1. corundum (alumina), Zr-for-Al substitution adjacent to a Ga-for-Al substitution, charge 0, spin 1/2, about C1 symmetry, nucleus: Al with 6 O at 1.80 to 2.00 Å, 3.25 Å from the atom with the most spin: HSE06 hybrid DFT (remark: this charge is never the stable one) quadrupole coupling eQVzz/h of ²⁷Al -4.48 MHz, field-gradient asymmetry η 0.68, net spin on the atom (in its Voronoi cell) 0.006 electrons, net s spin on the atom (in its PAW sphere) 0.002 electrons, net p spin on the atom (in its PAW sphere) 0.001 electrons, net d spin on the atom (in its PAW sphere) 0.002 electrons
2. AlN (aluminum nitride), N vacancy adjacent to a Si-for-Al substitution, charge -3, spin 1/2, about Cs symmetry, nucleus: Al with 4 N at 1.81 to 1.93 Å, 3.24 Å from the atom with the most spin, mean of 2 alike: HSE06 hybrid DFT quadrupole coupling eQVzz/h of ²⁷Al -9.43 MHz, field-gradient asymmetry η 0.24, net spin on the atom (in its Voronoi cell) -0.001 electrons, net p spin on the atom (in its PAW sphere) -0.001 electrons